Calculated properties

[ωB97M-V/SMD//B3LYP-D4] intermediate in the aqueous cleavage of the Sn-O bond of Sn(CH3)2(OH)-OSn(OH)2CH3 (a cluster model of a tin-oxo resist) by HF with H3O⁺, 3 further explicit waters, etchant at 1 mol/L, its parts already together, a path on which the metal first binds the new group; at this point: with the bond whole and a new group other than water on the metal: Wiberg bond index of the Sn–O bond to the leaving group = 0.47, intrinsic atomic orbital (IAO) charge on the Sn center = 1.78 e, IAO charge q(O) of the leaving atom = -0.85 e, WBI of the newly formed Sn–F bond = 0.38